Formula & Symmetry & Functional & Remark & Result \\
\hline
La$_{3}$TeO$_{3}$ & R-3 & DFT (PBEsol) & - & formation enthalpy -2.93 eV/atom \\
AlMgAsSe & R3m & r2SCAN meta-GGA & without LO-TO splitting & highest phonon wavenumber at q = 0 (without LO–TO splitting) 344 cm-1 \\